Calculated properties

- gas-phase dissociation CF3CH2⁺ (rearranged) → CF3 + CH2⁺, parent molecule: 2,2,2-trifluoroethyl radical: ωB97M-V//ωB97X-D3(BJ) (remark: not checked against measurements) dissociation energy (T = 0 K) 6.05 eV
- GeF(OH)⁻ formation by gas-phase elimination of atomic F from GeF2(OH)⁻: ωB97M-V//ωB97X-D3(BJ) (remark: not checked against measurements) dissociation energy (T = 0 K) 5.89 eV
- the gas-phase dissociation MnBr(CO)3⁻ → Mn(CO)3⁻ + Br: ωB97M-V//ωB97X-D3(BJ) (remark: not checked against measurements; the double hybrid and the other functionals disagree; a ground state's spin is unsure; spin-contaminated) dissociation energy (T = 0 K) 4.39 eV
- formation of the I⁺ fragment ion from gaseous MoO2ClI⁺ by neutral loss of MoO2Cl: ωB97M-V//ωB97X-D3(BJ) (remark: not checked against measurements; includes a large, rough spin-orbit shift) dissociation energy (T = 0 K) 2.95 eV
- the gas-phase dissociation CHF2CHF⁺ → CHF2CF + H⁺, parent molecule: 1,2,2-trifluoroethyl radical: ωB97M-V//ωB97X-D3(BJ) (remark: not checked against measurements) dissociation energy (T = 0 K) 8.28 eV
- gas-phase dissociation Ir(thd)(CO)⁻ → Ir(CO) + thd⁻, thd: 2,2,6,6-tetramethyl-3,5-heptanedionato: ωB97M-V//ωB97X-D3(BJ) (remark: not checked against measurements) dissociation energy (T = 0 K) 2.45 eV
- gas-phase dissociation Nb(NtBu)(OH)3⁻ → Nb(OH)3 + NtBu⁻: ωB97M-V//ωB97X-D3(BJ) (remark: not checked against measurements; far from the other functionals; a ground state's spin is unsure) dissociation energy (T = 0 K) 5.24 eV
- the gas-phase dissociation CH3⁻ → CH2⁻ + H: ωB97M-V//ωB97X-D3(BJ) (remark: not checked against measurements) dissociation energy (T = 0 K) 4.11 eV
- PCl2⁻(g) → PCl(g) + Cl⁻(g): ωB97M-V//ωB97X-D3(BJ) (remark: not checked against measurements) dissociation energy (T = 0 K) 1.44 eV
- gas-phase dissociation SnMe3(O2CH)⁺ → SnMe2(O2CH) + CH3⁺: ωB97M-V//ωB97X-D3(BJ) (remark: not checked against measurements) dissociation energy (T = 0 K) 4.13 eV
- formation of the H⁺ fragment ion from gaseous SnH2F⁺ by neutral loss of SnHF: ωB97M-V//ωB97X-D3(BJ) (remark: not checked against measurements) dissociation energy (T = 0 K) 6.94 eV
- gas-phase dissociation W(vinyl)F5⁺ (rearranged) → W(vinyl)F4 + F⁺: ωB97M-V//ωB97X-D3(BJ) (remark: not checked against measurements) dissociation energy (T = 0 K) 12.25 eV
- gas-phase dissociation RhCp(C4H6)⁻ → RhCp⁻ + 1,3-C4H6, ligand: butadiene: ωB97M-V//ωB97X-D3(BJ) (remark: not checked against measurements; the ion is at best metastable) dissociation energy (T = 0 K) 2.34 eV
- formation of the H⁺ fragment ion from gaseous SnH2I2⁺ by neutral loss of SnHI2: ωB97M-V//ωB97X-D3(BJ) (remark: not checked against measurements) dissociation energy (T = 0 K) 7.25 eV
- gas-phase dissociation AlMe2(NMe2)⁺ → AlMe(NMe2)⁺ + CH3: ωB97M-V//ωB97X-D3(BJ) (remark: not checked against measurements) dissociation energy (T = 0 K) 2.10 eV
- gas-phase dissociation ZrF4(AsH3)⁺ (in loosely held pieces) → ZrF4⁺ + AsH3: ωB97M-V//ωB97X-D3(BJ) (remark: not checked against measurements) dissociation energy (T = 0 K) 4.54 eV
- gas-phase dissociation Mo(NtBu)(NMe2)⁺ → Mo(NMe2) + NtBu⁺ (rearranged): ωB97M-V//ωB97X-D3(BJ) (remark: not checked against measurements; a ground state's spin is unsure) dissociation energy (T = 0 K) 4.31 eV
- the gas-phase dissociation La(NH2)3⁻ → La(NH2)2⁻ + NH2: ωB97M-V//ωB97X-D3(BJ) (remark: not checked against measurements) dissociation energy (T = 0 K) 3.61 eV
- gas-phase dissociation Hf(OMe)4(OH2)⁻ → Hf(OMe)3(OH2)⁻ (as loosely held pieces) + OCH3: ωB97M-V//ωB97X-D3(BJ) (remark: not checked against measurements; more diffuse functions might bind the anion more; the ion is at best metastable) dissociation energy (T = 0 K) 4.62 eV
- gas-phase dissociation nPrCHO⁺ → CH3CH2CH2CO⁺ + H, parent molecule: butanal: ωB97M-V//ωB97X-D3(BJ) (remark: not checked against measurements) dissociation energy (T = 0 K) 0.64 eV
- gas-phase dissociation WO2(OH)(OtBu)⁻ → WO2(OtBu)⁻ + OH: ωB97M-V//ωB97X-D3(BJ) (remark: not checked against measurements) dissociation energy (T = 0 K) 4.03 eV
- WOBr4⁻(g) → WOBr3(g) + Br⁻(g): ωB97M-V//ωB97X-D3(BJ) (remark: not checked against measurements) dissociation energy (T = 0 K) 2.67 eV
- gas-phase NiPr2 elimination from Si(NiPr2)⁺ leaving bare Si⁺: ωB97M-V//ωB97X-D3(BJ) (remark: not checked against measurements) dissociation energy (T = 0 K) 6.11 eV
- the gas-phase dissociation BH2(NCO)⁻ → BH(NCO) + H⁻: ωB97M-V//ωB97X-D3(BJ) (remark: not checked against measurements) dissociation energy (T = 0 K) 3.83 eV